First-principles data

A metal with a share of the trapped electrons at an O vacancy holding one H (charge -1; with two electrons trapped on metals) in amorphous Ga-Zn oxide (Ga:Zn = 5:1) was studied in HSE06 ΔSCF on r²SCAN geometries (remark: not checked against measurements; a learned potential made the glass; most sites are probably less stable than at charge +1), where its Ga 2p XPS BE shift variability between sites where the probed atom is Ga (1 SD, n = 12) equals 0.18 eV.